Task: estimate the HISS result for Pd₄Te(1 1 0) (P4̄2₁c) (film 15.2 angstroms in thickness) (remark: doubtful: it includes the strain energy of another functional's geometry).
Answer: surface energy γ 1.2 J m⁻²

Task: estimate the SevenNet-l3i5 (machine-learned potential) result for PdAg₂(0 0 1) (Pnma) (film 18.1 angstroms in thickness).
Answer: surface energy γ 1.0 J m⁻²

Task: estimate the DFT-r2SCAN result for the (110) surface of Mg3HfNi4 (P4/mmm) (10.9 Å film).
Answer: surface energy γ 1.5 J m⁻²

Task: estimate the DFT-HSE06 result for the (110) surface of Pt3Si (C2/m) (13.6 Å film) (remark: doubtful: it includes the strain energy of another functional's geometry).
Answer: surface energy γ 1.6 J m⁻²

Task: estimate the DFT-r2SCAN result for MgCdZnTe₃(0 1 0) (Imm2) (film 8.9 angstroms in thickness).
Answer: surface energy γ 0.3 J m⁻²

Task: estimate the DFT-PBEsol result for Cu3Au-type VPt₃(3 1 1) (film 7.0 angstroms in thickness).
Answer: surface energy γ 2.4 J m⁻²

Task: estimate the DFT (LDA) result for GaAl₂As₃(1 0 0) (Pmn2₁) (film 10.0 angstroms in thickness) (remark: doubtful: it includes the strain energy of another functional's geometry).
Answer: surface energy γ 0.9 J m⁻²

Q: What does HISS give for RbAgC₂(1 1 0) (P4/mmm) (film 15.8 angstroms in thickness) (remark: doubtful: it includes the strain energy of another functional's geometry)?
A: The surface energy γ is 0.1 J m⁻².

Task: estimate the DFT-HSE06 result for La₂ScTe₂S₂(1 0 0) (I4/mmm) (film 9.5 angstroms in thickness) (remark: doubtful: it includes the strain energy of another functional's geometry).
Answer: surface energy γ 0.4 J m⁻²

Task: estimate the DFT-r2SCAN result for In₂Ga₃As₄Sb(1 0 0) (I4̄m2) (film 4.2 angstroms in thickness).
Answer: surface energy γ 0.5 J m⁻²

Q: What does DFT-r2SCAN give for the (11-20) surface of CrWCN (P3m1) (8.4 Å film) (remark: doubtful: it includes the strain energy of another functional's geometry)?
A: The surface energy γ is 3.1 J m⁻².

Q: What does HISS give for the (001) surface of TlAt (Fm-3m) (3.5 Å film) (remark: doubtful: it includes the strain energy of another functional's geometry)?
A: The surface energy γ is 0.1 J m⁻².

Task: estimate the DFT (LDA) result for ScCr₂Te₄(0 0 1) (C2/m) (film 18.4 angstroms in thickness) (remark: doubtful: it includes the strain energy of another functional's geometry).
Answer: surface energy γ 1.1 J m⁻²

Task: estimate the vdW-DF2 result for Ta₂Ru(0 0 1) (I4/mmm) (film 9.7 angstroms in thickness) (remark: doubtful: it includes the strain energy of another functional's geometry).
Answer: surface energy γ 3.0 J m⁻²

Q: What does DFT-PBEsol give for the (110) surface of Ti3Ru (P4/mmm) (4.3 Å film)?
A: The surface energy γ is 2.1 J m⁻².

Task: estimate the DFT-PBEsol result for Co₃NiAl₃(112̄0) (R3m) (film 5.3 angstroms in thickness).
Answer: surface energy γ 1.9 J m⁻²